Cu2SeO6 (P-1) was studied in r2SCAN+U, where its atomic volume equals 11.9 A^3/atom.

Within r2SCAN+rVV10, Te2S3 (P1) is found to have an atomic volume of 29.8 A^3/atom.

Cu2Ti2O5 (C2/c) was studied in r2SCAN, where its atomic volume equals 11.5 A^3/atom.

Within r2SCAN+rVV10, CdTh4Te3 (Im-3m) is found to have an atomic volume of 28.2 A^3/atom.

CuGaMoO5 (Pc) was studied in r2SCAN, where its atomic volume equals 13.5 A^3/atom.

AgZnBSe3 (Pc) was studied in r2SCAN+rVV10, where its atomic volume equals 20.1 A^3/atom.

TiTaC2 (R-3m) was studied in r2SCAN, where its atomic volume equals 10.7 A^3/atom.

Within r2SCAN+rVV10, Y2ZnAs2Se (I4/mmm) is found to have an atomic volume of 23.1 A^3/atom.